According to rev-vdW-DF2, the band of the O-H stretch of weakly hydrogen-bonded OH bonded to Si (the lower in wavenumber of 2 such; 2 modes per cell) at the reacting site before the step O-H* + SiMe3(NEt2) → O-SiMe2(NEt2)* + CH4 on low-cristobalite SiO2(101) (single-silanol coverage: 4.9 nm⁻²) (1.6 nm² cell) (remark: not checked against measurements) has a surface-normal component of the infrared intensity per cell of 33 km/mol.